Computed values

SiO2/Si0.75Ge0.25(001) strained to Si, Si dangling bond (backed by two Si and one Ge, a model of the Pb1 centre) near the interface, 1.0 Å into the Si0.75Ge0.25 from interface 1, total charge -1, reaction: Si-H + H in a bond of the channel → bare Si + H2 | HISS (remark: one path at one site in one model; the bonds that change differ from those named; the reactants have a lower arrangement; the same calculation in HSE06 missed its lab check) | E_a,fwd: 1.45 eV
the reaction Ti(CH3)2Cp2* → Ti(CH3)Cp2* + CH3* on Si-terminated C54-TiSi2(111) | harmonic transition-state theory on RPBE//rev-vdW-DF2 (remark: the barrier may be too low, as DFT didn't follow the whole path; the reactant is unbound in this method, so this means little) | decadic logarithm of the forward rate coefficient in s⁻¹ at 200 °C: 11.0 | decadic logarithm of the forward rate coefficient in s⁻¹ at 300 °C: 11.2 | decadic logarithm of the forward rate coefficient in s⁻¹ at 400 °C: 11.4
amorphous In-Ga oxide (In:Ga = 3:1), O atom (bonded to 4 In; to 3 In without the defect; 3.65 Å from the defect) at interstitial H (charge -1; as a hydroxyl; nearest metals Ga at 2.5 Å, In at 2.6 Å, In at 2.9 Å, Ga at 3.0 Å and In at 3.1 Å) | LAK on r2SCAN geometries (remark: such values missed their lab check; a learned potential made the glass; metals trap two of the electrons, and in HSE06 such forms are almost never as stable as charge +1) | ¹⁷O C_Q: 4.12 MHz
sapphire (aluminum oxide), manganese on the aluminum site, using elemental reference phases for the atomic chemical potentials | rev-vdW-DF2 with HSE06 band edges (remark: not checked against measurements) | formation energy for E_F in the middle of the band gap: 4.17 eV | most stable charge state with the Fermi level at midgap: 0.00 e
CuAl2 (space group I4/mcm), Ta on Al's site | r²SCAN (remark: not checked against measurements) | formation energy relative to the most stable Ta site in the extreme Cu-rich limit, where a native defect has zero formation energy: 0.00 eV | formation energy relative to the most stable Ta site in the extreme Al-rich limit, where a native defect has zero formation energy: 0.00 eV | formation energy relative to the most stable Ta site, at the midpoint of the chemical potential range: 0.00 eV
gaseous SiF(OH)(OSiH3)2 | ωB97X-D3(BJ) | total dipole moment: 1.27 D
oxidative attack of H2SO5 on the Si–Si bond of SiH(SiH3)2–SiH3 (a cluster representing silicon) in water, microsolvated by 3 additional waters, 1 M etchant with its components preassociated, oxidation in a single step | r2SCAN-D4/SMD//B3LYP-D4 (remark: this method missed its lab check) | Gibbs energy of activation at 25 °C taken as the largest increase from the reactants or any preceding minimum: 81.7 kJ mol⁻¹ | base-10 logarithm of the per-bond Eyring rate in s⁻¹ at 25 °C and a pre-associated etchant concentration of 1 mol L⁻¹: -1.5
amorphous HfO2 surface bearing 6.7 OH groups per nm², reaction [C4H4N]* + Hf(NMe2)4 → NMe2* + [C4H4N]Hf(NMe2)3 (Hf(NMe2)4 = tetrakis(dimethylamido)hafnium) at a full inhibitor layer of pyrrole (bound by pyrrole + OH* → C4H4N* + H2O; 3.3 per nm²), in-plane cell area 1.19 nm² | HSE06-D3(BJ)//r2SCAN+rVV10 (remark: not checked against measurements; one patch of a glass that a learned potential made; other bonds change too) | reaction energy from the separated reactants to the separated products: 0.19 eV
atomic C on the Ru/Si-terminated CsCl-type RuSi(110) surface, 1.4 C/nm², most stable site | rev-vdW-DF2 | maximum host-atom displacement: 0.38 angstrom | E_strain(host): 0.66 eV
the reaction IrCp(CO)2* → IrCp(CO)* + CO* on Si-terminated IrSi(011) (axes b < a < c) | rev-vdW-DF2 (remark: this method puts whole depositions too far uphill) | reaction energy for separately adsorbed reactants and products: -0.40 eV
reaction AlH(N(CH3)3)* → Al(N(CH3)3)* + H* on Al-terminated Al3Ta(110) | r2SCAN+rVV10//rev-vdW-DF2 (remark: this method puts whole depositions too far uphill) | reaction energy for separately adsorbed reactants and products: 0.58 eV
free pair of neutral chromium and strontium atoms, most stable electronic state found, E = 0 for the dissociated atoms | scalar-relativistic CCSD(T) (remark: not checked against measurements) | pair potential V(r) at r = 0.35 Å: 4249.6 eV | pair potential V(r) at r = 0.4 Å: 2914.2 eV | pair potential V(r) at r = 0.45 Å: 2077.7 eV | pair potential V(r) at r = 0.5 Å: 1529.6 eV | pair potential V(r) at r = 0.6 Å: 872.5 eV | pair potential V(r) at r = 0.7 Å: 519.9 eV
diamond-cubic germanium, substitutional oxygen, at the measured lattice, charge 0, C2v symmetry, local vibrational mode: the highest of 2, an asymmetric Ge-O-Ge stretch | GGA-PBEsol | harmonic mode frequency ω (64-site supercell, Brillouin zone sampled at one point): 522 cm^-1
aqueous cleavage of the Si-Si bond of SiH3-SiH3 (a cluster model of silicon) by F⁻, microsolvated by 3 extra waters, 1 mol/L etchant, associative route | B3LYP-D4/C-PCM (remark: this method missed its lab check) | increase in Gibbs energy at 25 °C across the pair of points setting the barrier in ωB97M-V: 108.9 kJ mol⁻¹
gaseous FeS, name: iron monosulfide | PBE0-D3(BJ)//ωB97X-D3(BJ) (remark: not checked against measurements; a ground state's spin is unsure) | adiabatic ionization potential: 8.08 eV | EA_adiab: 1.79 eV | vertical detachment energy of the anion: 1.87 eV
the gas-phase reaction Fe(acac)2 + H2O → Fe(OH)(acac) + Hacac, acac: acetylacetonato | r2SCAN-D4//PBE0-D3(BJ) (remark: not checked against measurements) | heat of reaction at 298 K (ΔH, negative if exothermic): 107.8 kJ mol⁻¹